Formula	Theory	Remark	Result
the gas-phase reaction PH2(CF3) → PH2 + CF3	r2SCAN-D4//PBE0-D3(BJ)	-	bond dissociation enthalpy, ΔH_298 277.9 kJ mol⁻¹
gas-phase reaction BCl2(NEtMe) → BCl(NEtMe) + Cl	CCSD(T)//PBE0-D3(BJ)	not checked against measurements	bond dissociation enthalpy, ΔH_298 496.4 kJ mol⁻¹
gas-phase reaction Y(iPr)Cl2 → YCl2 + iPr	CCSD(T)//PBE0-D3(BJ)	not checked against measurements	bond dissociation enthalpy, ΔH_298 260.4 kJ mol⁻¹
gas-phase reaction InF3(OH2) → InF3 + H2O	ωB97M(2)//PBE0-D3(BJ)	this method missed its lab check	bond dissociation enthalpy, ΔH_298 95.5 kJ mol⁻¹
gas-phase reaction RhCp(C2H4)(CO) → RhCp(C2H4) + CO	CCSD(T)//PBE0-D3(BJ)	not checked against measurements	bond dissociation enthalpy, ΔH_298 205.0 kJ mol⁻¹
gas-phase reaction TiF3(OH) → TiF3 + OH	r2SCAN-D4//PBE0-D3(BJ)	not checked against measurements	bond dissociation enthalpy, ΔH_298 463.9 kJ mol⁻¹
gas-phase reaction Hf(OMe)4(NMe3) → Hf(OMe)4 + NMe3	ωB97M(2)//PBE0-D3(BJ)	not checked against measurements	bond dissociation enthalpy, ΔH_298 80.2 kJ mol⁻¹
the gas-phase reaction GeF4 → GeF3 + F	PBE0-D3(BJ)	-	bond dissociation enthalpy, ΔH_298 498.4 kJ mol⁻¹; molar reaction entropy Δ_rS_m at 298 K and 1 bar 156 J/(mol K)